{"formula": "orthorhombic BrTeY", "sg": "Pmmn", "xc": "LDA", "remark": "doubtful: it includes the strain energy of another functional's geometry", "formation energy per atom [eV atom⁻¹]": -1.7}
{"formula": "Mg2AuAg", "sg": "Fm-3m", "case": "(110) surface, 18.5 Å film", "xc": "PBEsol", "calculated bandgap energy [eV]": 0.0}
{"formula": "tetragonal AlY2Zn", "sg": "P4/mmm", "case": "neutral Y vacancy, 32-atom simulation cell", "xc": "PBEsol", "mean density of states in a window of roughly ±0.4 eV centred on EF [states/eV per atom]": 0.723}
{"formula": "cubic IrPTe", "sg": "P213", "case": "(001) facet, 15.1 Å slab", "xc": "HSE06", "electron affinity (EA) [eV]": 4.4}